DFT results

Formula  Space group  System  Functional  Remark  Result
Fe1 Pd1 Sb1  P4/nmm, #129  magnetic configuration: parallel  DFT-HSE06  -  near-Fermi-level density of states (DOS, window half-width ≈ 0.4 eV) 0.382 states/eV per atom; degree of spin polarisation around EF -29.56 %; largest atomic spin magnetic moment 3.276 Bohr magnetons
In4 S3 Si1  P2/c, #13  -  DFT-r2SCAN  -  near-Fermi-level density of states (DOS, window half-width ≈ 0.4 eV) 0.228 states/eV per atom; energy relative to the ordered I4/mmm structure 8.067 meV per atom
Ga8 Ru1 U2  P4/mmm, #123  uniaxially strained by +1.6% along [001]  mBEEF  not the ground state  near-Fermi-level density of states (DOS, window half-width ≈ 0.4 eV) 0.804 states/eV per atom; degree of spin polarisation around EF 36.82 %
TiN  P63/mmc  -  DFT-HSE06  -  near-Fermi-level density of states (DOS, window half-width ≈ 0.4 eV) 0.219 states/eV per atom
V6TeSe  P3  at 12 GPa  BLYP  -  near-Fermi-level density of states (DOS, window half-width ≈ 0.4 eV) 0.602 states/eV per atom
Cu9 Ir2 Ni3 Pt1  Cm, #8  -  DFT-r2SCAN  -  near-Fermi-level density of states (DOS, window half-width ≈ 0.4 eV) 0.560 states/eV per atom; degree of spin polarisation around EF -28.87 %; largest atomic spin magnetic moment 0.798 Bohr magnetons
As1 Cu3 Te4  Pmn21, #31  -  vdW-DF3-opt2  -  near-Fermi-level density of states (DOS, window half-width ≈ 0.4 eV) 0.443 states/eV per atom
CuSbF6  P3m1  -  rev-vdW-DF2  -  near-Fermi-level density of states (DOS, window half-width ≈ 0.4 eV) 0.253 states/eV per atom; degree of spin polarisation around EF -37.50 %; largest atomic spin magnetic moment 0.659 Bohr magnetons
Sc6Ru3Au2  Immm  -  DFT (LDA)  -  near-Fermi-level density of states (DOS, window half-width ≈ 0.4 eV) 0.500 states/eV per atom
Pb1 Si1 Sr1  Pnma, #62  -  TASK  -  near-Fermi-level density of states (DOS, window half-width ≈ 0.4 eV) 0.451 states/eV per atom
LaGaBi2  P6/mmm  -  DFT-r2SCAN  -  near-Fermi-level density of states (DOS, window half-width ≈ 0.4 eV) 0.264 states/eV per atom
Al1 Ga1 Ni2 Sn1  P2/m, #10  -  DFT (LDA)  -  near-Fermi-level density of states (DOS, window half-width ≈ 0.4 eV) 0.261 states/eV per atom